{"compound": "Au10Ba5Cs3Sn2", "space_group": "R-3m", "method": "DFT (PBE)", "total magnetic moment per atom [μB/atom]": 0.00}
{"compound": "F6PtZn", "space_group": "R-3", "method": "PBE0", "total magnetic moment per atom [μB/atom]": 0.00}